At the HSE06-D3(BJ)//r2SCAN+rVV10 with a ωB97M-V cluster correction level, the etch step (*N)2(*NH)SiH + HF(g) + NH3(g) → (*N)(*NH)SiHF + *NH + NH3(g) (HF breaking the Si-N back bond (to *N), with NH3 as the proton's relay) on (0001) face of β-Si3N4 carrying 6.0 Si–H and 6.0 NH per nm² (1.50 nm² supercell) (remark: not checked against measurements; a better way to the gas may need less) shows a desorption energy of the gas-phase product of 0.31 eV.

According to rev-vdW-DF2//r2SCAN+rVV10, the reaction O-H* + O-Mn(EtCp)* → (O)2Mn* + EtCpH (later ligand exchange; following O-H* + Mn(EtCp)2 → O-Mn(EtCp)* + EtCpH; the grafted Mn is bonded to one O and one OH of the surface) on OH-covered a-SiO2 with 4.1 OH nm⁻² (surface cell area 1.45 nm²) (remark: not checked against measurements; one patch of a glass that a learned potential made; the reference surface isn't in its lowest form) has an E_des of the gaseous product of 1.18 eV.